[ωB97M-V//r2SCAN+rVV10] aminated monoclinic HfO2(001), with 3.8 bridging NH2 and 3.8 bridging OH per nm², reaction O-H* + Ru(tmm)(CO)3 → O-Ru(CO)3(tmm·H)* (Ru(tmm)(CO)3 = tricarbonyl(trimethylenemethane)ruthenium), 1.06 nm² cell (remark: not checked against measurements; the slab has a lower form): reaction energy (from the separated reactants to the adsorbed products) = -0.61 eV
[transition-state theory on rev-vdW-DF2//r2SCAN+rVV10] clean TiN(100), reaction NiCp2 → Ni(C5H5)* + C5H5* (NiCp2 = bis(cyclopentadienyl)nickel), A = 1.16 nm², P = 10 Pa (remark: this method missed its lab check on sticking probabilities; from a constrained structure, not a true saddle; the adsorbed molecule has a nearly broken bond; with estimated vibrations): Arrhenius activation energy of the reaction from the adsorbed state (250 °C) = 0.50 eV, log10 of the rate constant of the reaction from the adsorbed state in s⁻¹ (250 °C) = 8.3
[transition-state theory on HSE06-D3(BJ)//r2SCAN+rVV10] dried a-SiO2 substrate with strained Si exposed at the surface and free OH at 1.4 groups/nm², reaction [C2H6N]* + Ru(EtCp)2 → EtCp* + [C2H6N]Ru(EtCp) (Ru(EtCp)2 = bis(ethylcyclopentadienyl)ruthenium) at a full inhibitor layer of (dimethylamino)trimethylsilane (bound by SiMe3(NMe2) → SiC3H9* + C2H6N*; 0.7 per nm²), A = 1.45 nm², P = 10 Pa (remark: not checked against measurements; a higher saddle may lie on the way; from a constrained structure, not a true saddle; one patch of a glass that a learned potential made; the slab has a lower form; with estimated vibrations): log10 of the rate constant of the reaction from the adsorbed state in s⁻¹ (250 °C) = -35.2
[transition-state theory on optB88-vdW//r2SCAN+rVV10] W (110), bare, reaction [C4H9S]* + WF6 → F* + [C4H9S]WF5* at a full inhibitor layer of butanethiol (bound by BuSH → C4H9S* + ½ H2; 6.1 per nm²), less one molecule per cell,, A = 1.48 nm², P = 10 Pa (remark: not checked against measurements; from a constrained structure, not a true saddle; the reference layer relaxed to a lower form; with estimated vibrations): log10 of the rate constant of the reaction from the adsorbed state in s⁻¹ (400 °C) = 6.6
[rev-vdW-DF2//r2SCAN+rVV10] amorphous Si3N4 surface with 4.3 NH2 nm⁻² and 4.3 NH nm⁻², reaction [C2H3O2]* + MoCp2H2 → H* + [C2H3O2]MoH(C5H5)2 (MoCp2H2 = bis(cyclopentadienyl)dihydridomolybdenum) at a full inhibitor layer of acetic acid (bound by AcOH + NH2* → C2H3O2* + NH3; 4.3 per nm²), less one molecule per cell,, 1.16 nm² surface unit cell (remark: not checked against measurements; a higher saddle may lie on the way; an unconfirmed saddle; its edge-sharing tetrahedra may be unusually reactive; one patch of a glass that a learned potential made; the slab has a lower form): transition-state energy (relative to the separated reactants) = 2.31 eV, activation barrier (from the adsorbed state) = 3.08 eV
[rev-vdW-DF2//r2SCAN+rVV10] Ru (0001), bare, reaction Cu(hfac)2 → C10HCuF12O4* + H* (by C-H scission; Cu(hfac)2 = bis(hexafluoroacetylacetonato)copper), 1.57 nm² surface unit cell (remark: r2SCAN+rVV10 missed its lab check on barriers): transition-state energy (relative to the separated reactants) = -3.24 eV
[transition-state theory on optB88-vdW//r2SCAN+rVV10] Cu (111), bare, reaction Ru(EtCp)2 → Ru(EtCp)* + EtCp* (Ru(EtCp)2 = bis(ethylcyclopentadienyl)ruthenium) at a full inhibitor layer of 1,2,4-triazole (bound by triazole → C2H2N3* + ½ H2; 5.4 per nm²), less one molecule per cell,, A = 1.48 nm², P = 10 Pa (remark: not checked against measurements; a lower path may exist; from a constrained structure, not a true saddle; the inhibitors move aside, over an unknown barrier; with estimated vibrations): log10 of the rate constant of the reaction from the adsorbed state in s⁻¹ (250 °C) = -8.2